hybrid DFT (HSE06) run on Al2SbP in I-42d, at 0.5 GPa finished: calculated Eg = 1.4 eV